Computed values

1. Sc4CuTe (P21/m): PBEsol average DOS within approximately ±0.4 eV of the Fermi level 1.113 states/eV per atom
2. CuGa<sub>3</sub>AsPTe<sub>2</sub> (#24): r2SCAN calculated electronic band gap 0.51 eV
3. Ca4IrO6 (R-3c), Ge substituting for O, 1 in 24: r2SCAN substitution energy E<sub>sub</sub> 5.62 eV
4. Mg<sub>2</sub>PtPd (#65): WC average DOS within approximately ±0.4 eV of the Fermi level 0.247 states/eV per atom
5. PdIn (Pm-3m), Al substituting for Pd, 1 in 16: r2SCAN+SOC average DOS within approximately ±0.4 eV of the Fermi level 0.310 states/eV per atom
6. RbC<sub>2</sub>N<sub>2</sub>I<sub>3</sub> (#59), neutral point defect V<sub>N</sub>, 32-atom cell: PBEsol+SOC M<sub>tot</sub> per cell 0.958 μ_B, largest orbital moment magnitude on any atom 0.029 μ_B
7. Fe<sub>5</sub>Co (#10): r2SCAN polycrystalline longitudinal sound velocity 6.066 km/s, speed of sound (shear waves, polycrystal) 3.139 km/s, elastic-constant Debye temperature T<sub>D</sub> 463.0 K
8. BeZn<sub>3</sub>Se<sub>4</sub> (#121): r2SCAN volume 21.2 Å3/atom
9. TiAu2 (I4/mmm): r2SCAN+rVV10 average DOS within approximately ±0.4 eV of the Fermi level 0.507 states/eV per atom, spin polarization near the Fermi level 42.55 %, largest atomic spin magnetic moment 0.481 μ_B
10. chalcopyrite cadmium germanium arsenide, point defect Zr<sub>Cd</sub>, 1 in 8: r2SCAN M<sub>tot</sub> per cell 1.926 μ_B, largest atomic spin magnetic moment 0.797 μ_B
11. Pb<sub>2</sub>CdSe<sub>2</sub>Te (#164): r2SCAN enthalpy of formation -0.58 eV atom⁻¹
12. Hf<sub>3</sub>Fe<sub>2</sub>Cu(110) surface (#123), 6.6 Å film: PBEsol average DOS within approximately ±0.2 eV of the Fermi level 0.870 states/eV per atom
13. MgSc<sub>2</sub>Si<sub>2</sub> (#127): PBEsol+SOC average DOS within approximately ±0.4 eV of the Fermi level 0.407 states/eV per atom
14. Y5PtTe4 (I4/mmm): PBEsol B<sub>0</sub> 70 GPa
15. CaHfO3 (R-3), (0001) surface, 10.1 Å film: LDA (remark: doubtful: it includes the strain energy of another functional's geometry) surface energy 1.01 J/m^2
16. Zr<sub>2</sub>In(100) surface (#12), 11.5 Å film: PBEsol average DOS within approximately ±0.2 eV of the Fermi level 0.991 states/eV per atom
17. HfV<sub>2</sub>MoO<sub>10</sub> (#31), point defect Sn<sub>V</sub> (site 2 of 2), 1 in 4: HSE06 substitution energy E<sub>sub</sub> 6.62 eV
18. NiAg<sub>4</sub>Al<sub>5</sub> (#6): r2SCAN a-axis length 2.910 Å, length of lattice vector b 4.237 Å, lattice parameter c 12.67 Å
19. WRu<sub>2</sub>Zn (#123): r2SCAN+D3(BJ)-ATM enthalpy of formation -0.11 eV atom⁻¹
20. RhPtNiAl<sub>3</sub> (#99), neutral point defect Al<sub>Pt</sub>, 24-atom cell: PBEsol average DOS within approximately ±0.4 eV of the Fermi level 0.360 states/eV per atom
21. Sr<sub>2</sub>FeNbO<sub>6</sub> (strontium iron niobate) (#14), (010) surface plane, 8.3 Å film: r2SCAN+rVV10 (remark: not the ground state) IP 5.28 eV
22. ordered In<sub>0.2</sub>Ga<sub>0.8</sub>P<sub>0.2</sub>As<sub>0.8</sub>(010) surface (#44), 8.1 Å film: HSE06 calculated electronic band gap 1.62 eV
23. Ca<sub>4</sub>AuAg<sub>2</sub> (#166): PBEsol average DOS within approximately ±0.4 eV of the Fermi level 0.677 states/eV per atom
24. Y<sub>4</sub>GaTeSe<sub>2</sub> (#10): HSE06 average DOS within approximately ±0.4 eV of the Fermi level 0.313 states/eV per atom